Relaxed structures from a DFT study of an O vacancy near the interface of orthorhombic HfO2(100) on amorphous Al2O3

They can include metastable forms and reference structures, such as a clean host or a free molecule. Learned potentials proposed many of the starting structures, and made any amorphous part.

A periodic cell (Al54Hf50O180, charge +2), relaxed in r2SCAN:
284
Lattice="11.2608 0 0 0.0512 11.2991 0 0 0 24.4026" pbc="T T T"
O 7.086 3.949 0.038
O 6.169 1.569 0.105
O 3.623 8.14 0.122
O 7.484 8.649 0.103
O 4.504 10.702 0.07
O 1.4 3.393 0.16
O 4.656 4.445 0.241
O 8.596 6.096 0.173
O 10.065 10.026 0.364
O 8.938 2.174 0.509
O 11.101 6.451 0.508
O 1.839 10.95 0.517
Hf 6.402 11.049 0.953
Hf 1.905 1.652 1.129
Hf 4.139 6.358 1.061
Hf 8.82 4.241 1.153
Hf 11.072 8.315 1.219
Hf 1.075 5.056 1.421
Hf 5.513 3.021 1.472
Hf 7.533 7.199 1.511
Hf 3.259 9.694 1.47
Hf 9.844 0.612 1.552
O 3.768 1.789 1.821
O 8.152 10.879 1.962
O 10.6 4.028 2.073
O 1.55 8.559 2.069
O 5.907 6.159 2.22
O 9.43 7.903 2.408
O 0.438 1.145 2.487
O 2.805 5.628 2.525
O 5.096 10.179 2.462
O 7.295 3.408 2.558
O 6.056 1.199 2.692
O 3.865 7.965 2.731
O 1.633 3.385 2.768
O 8.34 5.648 2.792
O 10.56 10.228 2.837
O 0.397 6.369 3.115
O 7.095 8.507 3.133
O 2.663 10.879 3.142
O 9.375 1.746 3.227
O 4.879 3.924 3.238
Hf 4.338 0.646 3.717
Hf 8.788 9.633 3.694
Hf 11.107 2.893 3.766
Hf 2.119 7.409 3.777
Hf 6.574 5.121 3.853
Hf 7.531 1.846 4.074
Hf 3.06 4.082 4.111
Hf 9.849 6.355 4.071
Hf 5.318 8.627 4.093
Hf 0.817 10.864 4.095
O 3.158 2.014 4.623
O 7.692 11.069 4.63
O 9.952 4.318 4.662
O 5.423 6.581 4.704
O 0.945 8.82 4.65
O 0.149 1.3 5.118
O 2.4 5.831 5.13
O 9.176 8.095 5.084
O 4.675 10.377 5.12
O 6.905 3.552 5.191
O 5.773 1.317 5.346
O 1.291 3.557 5.381
O 8.052 5.833 5.377
O 3.54 8.108 5.374
O 10.32 10.347 5.403
O 8.785 2.042 5.84
O 11.059 6.562 5.825
O 6.569 8.833 5.842
O 4.302 4.295 5.859
O 2.069 11.059 5.852
Hf 1.935 1.805 6.381
Hf 8.705 4.095 6.396
Hf 4.202 6.36 6.397
Hf 10.959 8.615 6.37
Hf 6.485 10.884 6.372
Hf 9.94 0.631 6.702
Hf 5.475 2.886 6.733
Hf 0.955 5.143 6.714
Hf 7.726 7.412 6.719
Hf 3.251 9.678 6.735
O 3.767 1.71 7.279
O 10.523 3.983 7.291
O 6.04 6.249 7.268
O 1.519 8.561 7.292
O 8.284 10.773 7.301
O 0.462 1.131 7.72
O 2.727 5.666 7.72
O 7.248 3.433 7.787
O 9.496 7.952 7.763
O 5.047 10.191 7.81
O 6.14 1.161 7.993
O 1.599 3.395 8.013
O 8.407 5.678 7.99
O 3.886 7.944 7.997
O 10.627 10.174 7.995
O 9.371 1.757 8.482
O 4.889 3.987 8.493
O 0.376 6.28 8.464
O 7.154 8.493 8.517
O 2.695 10.76 8.527
Hf 4.369 0.623 9.005
Hf 11.054 2.876 9.012
Hf 6.589 5.172 9.004
Hf 2.094 7.409 8.988
Hf 8.855 9.684 9.033
Hf 3.064 4.059 9.321
Hf 0.819 10.792 9.282
Hf 7.57 1.89 9.389
Hf 9.837 6.389 9.352
Hf 5.346 8.609 9.396
O 5.343 6.564 9.834
O 3.158 1.995 9.875
O 0.901 8.784 9.926
O 9.983 4.351 9.959
O 7.7 11.124 9.954
O 2.399 5.783 10.242
O 0.177 1.218 10.277
O 6.904 3.599 10.391
O 9.224 8.119 10.429
O 5.704 1.369 10.617
O 8.006 5.872 10.559
O 4.718 10.381 10.558
O 10.256 10.407 10.615
O 1.288 3.512 10.676
O 3.491 8.136 10.663
O 6.617 8.879 11.138
O 8.807 2.048 11.162
O 4.275 4.309 11.178
O 11.051 6.616 11.211
O 2.065 10.902 11.213
Hf 1.865 1.607 11.452
Hf 4.097 6.348 11.569
Hf 6.551 10.906 11.619
Hf 8.615 4.182 11.652
Hf 10.997 8.742 11.659
Hf 0.853 5.091 11.873
Hf 5.386 2.868 12.042
Hf 7.828 7.405 11.966
Hf 3.385 9.646 12.115
Hf 9.963 0.621 12.16
O 5.901 6.637 12.403
O 3.465 1.939 12.621
O 10.44 4.127 12.598
O 2.413 5.99 12.73
O 8.38 10.629 12.738
O 1.499 8.553 12.805
O 0.406 1.641 12.897
O 7.05 3.613 12.957
O 6.43 1.198 13.053
O 8.424 5.749 13.142
O 9.604 8.092 13.13
O 11.052 10.339 13.121
O 3.905 7.869 13.366
O 5.264 10.277 13.449
O 9.355 1.959 13.829
O 1.399 3.885 13.817
O 7.293 8.192 13.839
Al 10.908 2.97 13.868
Al 2.891 2.843 14.036
Al 2.141 7.203 14.019
Al 5.635 7.563 13.967
O 2.836 10.444 13.976
O 4.43 3.701 14.064
Al 8.589 9.449 14.123
Al 7.722 2.539 14.194
Al 1.153 9.908 14.232
Al 6.237 0.21 14.502
O 0.315 6.383 14.489
Al 7.662 5.559 14.712
Al 10.067 7.285 14.721
O 5.902 5.96 14.873
Al 4.16 9.838 15.024
Al 4.442 5.01 15.167
Al 1.008 4.94 15.334
O 2.794 5.767 15.303
O 1.732 8.416 15.296
O 7.526 10.357 15.255
O 6.861 1.631 15.413
O 2.332 2.02 15.385
O 8.045 3.958 15.361
O 9.948 8.969 15.423
O 10.812 3.808 15.528
O 5.152 8.385 15.512
O 0.692 10.928 15.703
O 8.802 6.531 15.789
O 5.21 11.127 15.983
Al 1.458 1.048 16.438
Al 9.354 3.792 16.559
O 3.323 9.888 16.696
Al 10.802 9.943 16.669
Al 6.69 10.251 16.759
O 4.441 4.771 16.936
Al 2.228 8.587 16.977
Al 7.293 1.861 17.074
Al 5.314 7.578 17.097
O 9.022 2.179 17.184
O 1.226 5.17 17.18
O 6.608 6.338 17.439
Al 4.087 11.27 17.423
Al 2.954 5.586 17.479
O 3.479 7.324 17.492
O 2.694 0.94 17.748
O 0.423 1.58 17.748
Al 8.555 6.507 17.675
O 7.19 0.237 17.799
O 0.712 9.072 17.754
O 5.988 9.052 17.837
O 9.845 10.818 17.76
O 6.393 3.049 17.855
Al 5.936 4.677 17.896
O 8.99 4.822 17.957
Al 10.066 1.168 18.194
O 10.274 7.025 18.216
Al 0.256 5.774 18.543
O 4.926 11.193 18.951
Al 1.609 1.161 19.165
O 1.356 6.993 19.243
Al 0.063 8.267 19.238
O 3.168 5.347 19.298
Al 5.07 9.31 19.442
Al 7.202 11.298 19.53
O 5.839 4.866 19.643
O 8.007 6.689 19.635
O 5.039 7.489 19.709
O 3.253 9.12 19.701
O 10.119 2.107 19.762
O 1.666 2.878 19.762
O 10.837 4.742 19.799
Al 3.129 7.216 19.884
O 0.585 11.148 19.941
Al 9.026 5.049 20.021
O 9.823 8.809 20.115
O 8.768 0.141 20.223
O 4.439 2.749 20.225
Al 3.078 3.856 20.241
O 6.719 1.535 20.292
O 8.056 3.638 20.333
Al 6.301 6.411 20.272
O 6.474 9.947 20.342
O 2.797 0.536 20.401
Al 4.512 0.985 20.376
Al 0.065 3.183 20.418
Al 6.227 3.308 20.474
Al 10.29 10.505 20.625
Al 8.564 1.941 20.679
Al 2.098 10.191 20.659
O 0.884 8.844 20.883
Al 8.909 7.638 21.149
O 9.26 5.931 21.591
O 3.076 7.136 21.776
O 5.003 0.254 21.927
O 2.562 4.279 21.928
O 6.372 6.206 22.009
O 7.73 8.639 22.019
O 0.218 2.749 22.117
Al 6.328 10.226 22.099
O 6.158 3.451 22.272
O 2.794 10.054 22.345
O 8.699 2.056 22.424
O 0.492 6.338 22.383
Al 0.295 8.106 22.377
O 10.366 10.478 22.375
O 5.292 8.833 22.519
Al 2.14 5.875 22.643
Al 3.6 8.531 22.812
Al 1.805 2.969 22.9
O 9.851 7.944 22.878
Al 3.65 0.132 23.083
Al 6.569 7.712 23.081
Al 10.04 5.983 23.313
O 2.738 1.587 23.369
Al 7.254 2.465 23.408
Al 10.153 2.464 23.434
Al 5.997 4.935 23.379
Al 8.829 9.533 23.399
O 7.436 10.825 23.37
O 10.015 4.213 23.787
O 0.862 8.887 23.814
Al 0.299 10.638 23.8
O 11.116 1.095 24.226
O 5.879 6.62 24.282
O 2.424 5.825 24.36

A periodic cell (Al54Hf50O180, charge +1, net moment 1 μB), relaxed in r2SCAN:
284
Lattice="11.2608 0 0 0.0512 11.2991 0 0 0 24.4026" pbc="T T T"
O 7.097 3.951 0.006
O 6.177 1.59 0.076
O 3.632 8.155 0.128
O 7.489 8.684 0.127
O 4.507 10.731 0.086
O 1.395 3.414 0.15
O 4.675 4.468 0.225
O 8.592 6.11 0.153
O 10.073 10.051 0.37
O 8.985 2.191 0.518
O 11.1 6.462 0.513
O 1.834 10.964 0.538
Hf 6.417 11.062 0.933
Hf 1.906 1.672 1.122
Hf 8.829 4.245 1.128
Hf 4.145 6.37 1.061
Hf 11.073 8.329 1.219
Hf 1.072 5.069 1.418
Hf 9.853 0.625 1.545
Hf 5.523 3.031 1.45
Hf 7.534 7.201 1.507
Hf 3.261 9.706 1.468
O 3.771 1.801 1.815
O 8.16 10.896 1.967
O 10.6 4.038 2.071
O 1.554 8.557 2.07
O 5.912 6.152 2.219
O 9.433 7.904 2.404
O 0.441 1.148 2.485
O 7.301 3.408 2.536
O 2.81 5.627 2.522
O 5.104 10.179 2.459
O 6.059 1.205 2.673
O 3.87 7.963 2.723
O 1.634 3.384 2.758
O 8.345 5.648 2.784
O 10.567 10.222 2.835
O 0.401 6.362 3.122
O 7.1 8.505 3.128
O 2.668 10.875 3.146
O 9.38 1.747 3.229
O 4.884 3.922 3.227
Hf 4.345 0.643 3.704
Hf 8.794 9.629 3.688
Hf 11.11 2.889 3.76
Hf 6.581 5.111 3.846
Hf 2.124 7.404 3.774
Hf 7.534 1.835 4.059
Hf 3.066 4.074 4.101
Hf 9.853 6.342 4.069
Hf 5.322 8.621 4.081
Hf 0.818 10.856 4.089
O 3.16 2.005 4.616
O 0.945 8.813 4.65
O 7.689 11.06 4.623
O 9.956 4.306 4.662
O 5.432 6.572 4.698
O 0.146 1.291 5.112
O 2.402 5.817 5.12
O 9.177 8.081 5.076
O 4.673 10.366 5.104
O 6.906 3.533 5.172
O 5.771 1.302 5.338
O 1.293 3.545 5.376
O 8.059 5.811 5.379
O 3.541 8.093 5.355
O 10.313 10.336 5.398
O 8.782 2.025 5.835
O 4.305 4.279 5.849
O 11.06 6.548 5.826
O 6.575 8.82 5.828
O 2.065 11.049 5.841
Hf 1.935 1.79 6.374
Hf 8.7 4.069 6.397
Hf 4.205 6.341 6.386
Hf 10.949 8.602 6.373
Hf 6.477 10.867 6.362
Hf 9.934 0.615 6.7
Hf 5.468 2.865 6.726
Hf 0.95 5.124 6.71
Hf 7.722 7.391 6.714
Hf 3.243 9.659 6.715
O 3.758 1.697 7.277
O 10.518 3.959 7.292
O 6.043 6.219 7.261
O 1.514 8.535 7.282
O 8.271 10.771 7.3
O 0.457 1.113 7.711
O 2.721 5.644 7.7
O 7.237 3.401 7.762
O 9.492 7.921 7.755
O 5.035 10.167 7.774
O 6.119 1.138 8.002
O 1.598 3.37 8.013
O 8.398 5.649 8.016
O 3.887 7.912 7.961
O 10.608 10.156 7.992
O 9.361 1.737 8.487
O 4.885 3.959 8.488
O 0.367 6.244 8.473
O 7.152 8.48 8.48
O 2.685 10.739 8.494
Hf 4.356 0.585 9.013
Hf 11.061 2.843 9.012
Hf 6.586 5.126 9.011
Hf 2.1 7.366 8.97
Hf 8.823 9.683 9.039
Hf 3.069 4 9.332
Hf 0.819 10.769 9.273
Hf 7.557 1.827 9.393
Hf 9.832 6.363 9.357
Hf 5.342 8.574 9.355
O 5.359 6.523 9.819
O 3.145 1.95 9.889
O 0.887 8.745 9.901
O 9.994 4.317 9.976
O 7.667 11.1 9.97
O 2.403 5.728 10.218
O 0.169 1.193 10.264
O 6.947 3.556 10.366
O 9.217 8.096 10.408
O 4.704 10.32 10.472
O 8.019 5.832 10.627
O 3.488 8.054 10.59
O 10.242 10.393 10.605
O 5.687 1.339 10.674
O 1.278 3.465 10.686
O 6.652 8.85 11.057
O 8.816 2.02 11.175
O 4.31 4.24 11.182
O 11.008 6.575 11.237
O 2.05 10.877 11.154
Hf 1.839 1.558 11.477
Hf 8.623 4.095 11.631
Hf 4.085 6.28 11.555
Hf 10.983 8.72 11.63
Hf 6.462 10.856 11.698
Hf 0.812 5.032 11.884
Hf 7.78 7.435 11.932
Hf 5.346 2.785 12.144
Hf 3.36 9.542 12.051
Hf 9.928 0.572 12.165
O 5.914 6.656 12.367
O 10.409 4.071 12.634
O 3.419 1.925 12.659
O 2.399 5.855 12.695
O 1.47 8.48 12.728
O 8.355 10.612 12.702
O 0.364 1.592 12.902
O 7.085 3.541 12.97
O 9.6 8.128 13.145
O 11.034 10.296 13.094
O 6.173 1.042 13.171
O 5.133 9.928 13.16
O 8.535 5.799 13.306
O 3.806 7.701 13.266
O 7.273 8.192 13.833
O 2.783 10.412 13.843
O 9.348 1.967 13.911
Al 10.916 2.926 13.924
O 1.373 3.792 13.864
Al 2.089 7.131 13.943
Al 5.547 7.689 13.877
Al 2.891 2.798 14.107
O 4.419 3.696 14.081
Al 8.552 9.46 14.137
Al 9.857 6.727 14.235
Al 1.143 9.854 14.165
Al 7.828 2.729 14.343
O 0.286 6.231 14.268
Al 6.287 0.395 14.804
Al 7.545 5.732 14.823
O 5.81 6.036 14.817
Al 4.139 9.983 14.929
Al 4.398 5.046 15.153
O 1.553 8.339 15.224
O 7.531 10.494 15.235
Al 1.004 4.919 15.332
O 2.737 5.757 15.26
O 7.999 4.138 15.441
O 5.02 8.458 15.389
O 6.914 1.846 15.509
O 2.365 2.047 15.503
O 10.75 3.89 15.553
O 9.635 9.328 15.626
O 0.754 10.924 15.617
O 4.892 0.063 15.75
O 8.847 6.612 15.746
Al 1.7 0.858 16.486
O 3.173 9.943 16.491
Al 9.317 3.993 16.63
Al 10.93 9.983 16.612
Al 8.301 10.232 16.821
O 4.431 4.806 16.921
Al 2.197 8.591 16.857
Al 5.23 7.822 17.017
Al 7.305 1.959 17.194
O 9.053 2.347 17.242
O 1.216 5.236 17.175
O 6.515 6.542 17.39
O 3.417 7.365 17.439
Al 4.341 10.967 17.441
Al 2.956 5.628 17.485
O 9.823 10.945 17.568
O 7.311 0.263 17.721
O 0.543 1.446 17.72
Al 8.543 6.837 17.662
O 2.841 0.677 17.848
O 0.736 9.127 17.753
O 5.351 9.358 17.826
Al 5.944 4.836 17.88
O 6.435 3.19 17.957
O 8.881 5.061 17.972
Al 10.142 1.286 18.151
O 10.314 7.106 18.284
Al 0.282 5.849 18.559
O 5.046 0.136 19.034
Al 1.697 1.122 19.157
O 3.16 5.389 19.296
O 1.373 7.048 19.286
Al 0.095 8.336 19.271
Al 6.968 0.059 19.444
Al 5.018 9.321 19.543
O 5.86 4.978 19.635
O 10.159 2.104 19.749
O 1.689 2.88 19.722
O 10.839 4.742 19.728
O 7.97 6.841 19.662
O 4.99 7.529 19.807
O 3.228 9.186 19.789
Al 9.021 5.138 19.936
Al 3.118 7.265 19.919
O 0.583 11.152 19.958
O 8.715 0.164 20.139
O 9.844 8.897 20.12
O 4.453 2.836 20.235
Al 3.073 3.896 20.225
O 6.758 1.618 20.299
O 8.109 3.693 20.297
Al 6.3 6.501 20.303
O 6.484 9.934 20.334
Al 4.501 1.084 20.42
Al 0.091 3.203 20.39
Al 6.264 3.385 20.382
O 2.8 0.583 20.506
Al 8.56 1.961 20.635
Al 10.241 10.59 20.642
Al 2.08 10.232 20.725
O 0.897 8.861 20.934
Al 8.901 7.706 21.113
O 9.295 5.998 21.53
O 3.073 7.157 21.811
O 5.042 0.304 21.946
O 2.544 4.298 21.918
O 6.407 6.263 22.035
O 7.75 8.699 22.046
O 0.223 2.765 22.095
Al 6.368 10.256 22.081
O 6.17 3.524 22.215
O 8.693 2.075 22.4
O 0.493 6.343 22.398
Al 0.299 8.108 22.396
O 2.798 10.085 22.398
O 10.34 10.53 22.39
O 5.306 8.879 22.537
Al 2.142 5.886 22.655
Al 3.614 8.557 22.822
Al 1.802 2.979 22.89
O 9.857 7.97 22.893
Al 3.678 0.165 23.085
Al 6.585 7.761 23.104
Al 7.208 2.495 23.322
Al 10.031 6.004 23.28
O 2.752 1.613 23.387
Al 10.149 2.477 23.413
Al 6.021 4.976 23.363
Al 8.845 9.564 23.403
O 7.448 10.856 23.384
O 10.01 4.232 23.758
O 0.861 8.908 23.824
Al 0.307 10.659 23.802
O 11.137 1.117 24.212
O 5.891 6.658 24.299
O 2.429 5.838 24.369

A periodic cell (Al54Hf50O180, charge +2), relaxed in HSE06:
284
Lattice="11.2608 0 0 0.0512 11.2991 0 0 0 24.4026" pbc="T T T"
O 7.109 3.966 0.02
O 6.186 1.597 0.096
O 3.622 8.144 0.099
O 7.509 8.65 0.085
O 4.519 10.707 0.059
O 1.407 3.397 0.157
O 4.688 4.471 0.234
O 8.621 6.099 0.182
O 10.061 10.036 0.367
O 8.962 2.191 0.5
O 11.127 6.474 0.492
O 1.866 10.967 0.474
Hf 4.154 6.366 1.046
Hf 6.399 11.085 0.962
Hf 1.918 1.659 1.122
Hf 8.833 4.244 1.152
Hf 11.075 8.326 1.225
Hf 1.087 5.069 1.403
Hf 5.525 3.042 1.465
Hf 7.549 7.21 1.505
Hf 3.267 9.7 1.459
Hf 9.848 0.627 1.553
O 3.782 1.812 1.809
O 8.154 10.906 1.957
O 10.615 4.063 2.077
O 1.557 8.591 2.065
O 5.918 6.186 2.218
O 9.436 7.92 2.404
O 0.444 1.162 2.472
O 2.806 5.652 2.502
O 5.096 10.204 2.453
O 7.3 3.426 2.551
O 6.059 1.222 2.692
O 3.871 7.988 2.722
O 1.642 3.407 2.764
O 8.346 5.665 2.795
O 10.557 10.252 2.84
O 0.404 6.407 3.095
O 7.101 8.532 3.114
O 2.668 10.912 3.113
O 9.384 1.777 3.216
O 4.888 3.955 3.225
Hf 4.344 0.655 3.714
Hf 8.791 9.641 3.694
Hf 11.12 2.906 3.762
Hf 2.126 7.421 3.77
Hf 6.583 5.132 3.851
Hf 7.544 1.857 4.08
Hf 3.072 4.093 4.108
Hf 9.864 6.359 4.075
Hf 5.33 8.633 4.091
Hf 0.826 10.873 4.093
O 3.182 2.035 4.623
O 7.713 11.089 4.631
O 9.976 4.333 4.67
O 5.452 6.601 4.712
O 0.969 8.841 4.65
O 0.169 1.313 5.108
O 2.423 5.842 5.118
O 9.198 8.104 5.073
O 4.695 10.386 5.107
O 6.922 3.563 5.188
O 5.795 1.327 5.357
O 1.313 3.568 5.383
O 8.077 5.838 5.388
O 3.562 8.117 5.371
O 10.344 10.359 5.406
O 8.807 2.06 5.833
O 11.089 6.577 5.813
O 6.597 8.852 5.826
O 2.097 11.079 5.834
O 4.324 4.311 5.853
Hf 1.952 1.813 6.38
Hf 8.715 4.098 6.404
Hf 4.219 6.365 6.398
Hf 10.97 8.623 6.372
Hf 6.496 10.889 6.374
Hf 9.949 0.639 6.704
Hf 5.482 2.894 6.743
Hf 0.967 5.152 6.718
Hf 7.729 7.416 6.728
Hf 3.259 9.685 6.733
O 3.778 1.734 7.29
O 10.534 4.009 7.304
O 6.05 6.26 7.285
O 1.534 8.582 7.296
O 8.293 10.804 7.306
O 0.469 1.148 7.708
O 2.737 5.681 7.716
O 9.501 7.959 7.744
O 7.255 3.441 7.787
O 5.05 10.209 7.798
O 6.138 1.178 8.02
O 1.613 3.41 8.021
O 8.404 5.69 8.021
O 3.901 7.955 7.998
O 10.633 10.188 7.994
O 9.382 1.775 8.484
O 4.901 4.007 8.502
O 0.394 6.297 8.461
O 7.16 8.524 8.499
O 2.707 10.785 8.514
Hf 4.378 0.625 9.023
Hf 11.073 2.875 9.014
Hf 6.602 5.163 9.028
Hf 2.115 7.408 8.988
Hf 8.857 9.696 9.035
Hf 3.079 4.057 9.34
Hf 0.836 10.787 9.28
Hf 7.584 1.88 9.407
Hf 9.857 6.378 9.36
Hf 5.359 8.622 9.397
O 3.184 2.007 9.895
O 5.393 6.583 9.861
O 0.928 8.791 9.918
O 10.006 4.343 9.975
O 7.708 11.135 9.976
O 2.443 5.791 10.249
O 0.214 1.218 10.262
O 6.942 3.594 10.405
O 9.236 8.108 10.382
O 4.748 10.383 10.542
O 8.05 5.846 10.629
O 10.27 10.406 10.604
O 5.715 1.381 10.683
O 1.313 3.521 10.691
O 3.523 8.143 10.661
O 6.644 8.89 11.129
O 8.833 2.059 11.174
O 4.312 4.307 11.208
O 11.073 6.606 11.206
O 2.107 10.904 11.216
Hf 1.88 1.6 11.46
Hf 4.117 6.36 11.583
Hf 11.007 8.731 11.636
Hf 8.659 4.141 11.67
Hf 6.547 10.92 11.675
Hf 0.866 5.085 11.905
Hf 7.8 7.42 11.952
Hf 5.379 2.868 12.111
Hf 3.431 9.639 12.143
Hf 9.974 0.599 12.17
O 5.938 6.595 12.435
O 10.459 4.101 12.617
O 3.458 1.94 12.66
O 2.437 5.965 12.746
O 8.385 10.652 12.745
O 1.495 8.516 12.818
O 0.407 1.63 12.881
O 7.085 3.665 13.011
O 9.546 8.135 13.004
O 6.453 1.214 13.138
O 11.068 10.316 13.086
O 8.586 5.841 13.326
O 3.924 7.826 13.322
O 5.259 10.267 13.375
O 9.369 1.939 13.835
O 1.398 3.881 13.833
O 7.269 8.208 13.832
Al 10.932 2.938 13.891
Al 2.136 7.184 14.025
Al 5.631 7.55 13.994
O 2.824 10.381 13.993
Al 2.847 2.782 14.103
Al 8.556 9.441 14.1
Al 7.721 2.483 14.196
O 4.388 3.645 14.15
Al 1.146 9.827 14.2
O 0.251 6.341 14.408
Al 9.851 7.057 14.482
Al 6.189 0.218 14.623
Al 7.621 5.461 14.76
O 5.885 5.924 14.883
Al 4.152 9.881 15.086
Al 4.411 5.007 15.186
Al 0.961 4.948 15.32
O 2.77 5.782 15.322
O 1.731 8.374 15.329
O 9.853 8.816 15.319
O 7.52 10.369 15.283
O 2.089 1.962 15.363
O 8.043 3.883 15.431
O 6.867 1.646 15.459
O 10.805 3.777 15.546
O 5.09 8.372 15.511
O 0.6 10.808 15.654
O 4.868 0.067 15.787
O 8.738 6.465 15.828
Al 1.348 0.905 16.437
Al 10.721 9.767 16.542
Al 9.379 3.733 16.607
O 3.371 9.856 16.796
O 4.393 4.752 16.943
Al 2.218 8.594 17.011
Al 7.637 10.225 17.009
Al 7.242 1.982 17.09
Al 5.418 7.716 17.129
O 1.196 5.191 17.157
O 8.995 2.135 17.268
Al 4.059 0.043 17.363
Al 2.928 5.628 17.437
O 9.411 10.547 17.434
O 6.59 6.348 17.463
O 3.5 7.349 17.549
O 2.617 0.908 17.726
Al 8.553 6.47 17.665
O 0.643 9.113 17.738
O 7.095 0.386 17.824
O 0.227 1.183 17.769
O 6.309 9.146 17.795
Al 5.855 4.742 17.937
O 6.379 3.133 17.956
O 9.063 4.811 17.981
O 10.256 7.044 18.235
Al 9.84 0.963 18.32
Al 0.251 5.803 18.52
O 4.911 11.252 18.955
Al 1.499 1.086 19.133
O 1.372 7.05 19.16
Al 0.044 8.28 19.233
O 3.133 5.351 19.264
Al 5.141 9.384 19.388
Al 7.048 0.125 19.533
O 8.026 6.683 19.635
O 5.118 7.564 19.613
O 1.639 2.842 19.67
O 5.762 4.916 19.688
O 3.294 9.139 19.709
O 10.134 2.171 19.768
O 10.888 4.793 19.819
Al 3.168 7.243 19.788
O 8.86 0.198 19.878
O 0.508 11.069 19.948
Al 9.067 5.091 20.012
O 9.802 8.829 20.109
O 4.419 2.732 20.207
Al 3.049 3.842 20.176
O 8.043 3.73 20.337
Al 6.322 6.449 20.262
O 2.684 0.512 20.393
Al 4.364 0.979 20.383
O 6.807 1.604 20.385
Al 0.092 3.216 20.411
O 6.491 10.041 20.367
Al 6.21 3.347 20.464
Al 8.588 2.067 20.656
Al 2.083 10.14 20.66
Al 10.246 10.486 20.657
O 0.87 8.806 20.892
Al 8.918 7.641 21.163
O 9.29 5.947 21.595
O 3.107 7.127 21.721
O 4.929 0.277 21.913
O 2.54 4.262 21.871
O 6.385 6.247 22
O 7.74 8.654 22.003
O 0.229 2.76 22.106
Al 6.269 10.279 22.119
O 6.153 3.49 22.265
O 2.784 10.031 22.338
O 8.71 2.069 22.406
O 0.518 6.327 22.387
Al 0.309 8.076 22.392
O 10.262 10.519 22.385
O 5.297 8.845 22.505
Al 2.172 5.867 22.6
Al 3.611 8.513 22.781
Al 1.804 2.981 22.894
O 9.861 7.953 22.866
Al 3.598 0.116 23.108
Al 6.585 7.74 23.071
Al 10.054 5.987 23.317
O 2.733 1.601 23.36
Al 7.25 2.493 23.378
Al 10.163 2.477 23.428
Al 6.022 4.967 23.372
Al 8.812 9.543 23.393
O 7.404 10.836 23.368
O 10.033 4.221 23.786
O 0.84 8.917 23.803
Al 0.271 10.649 23.796
O 11.118 1.097 24.212
O 2.454 5.812 24.32
O 5.902 6.643 24.276
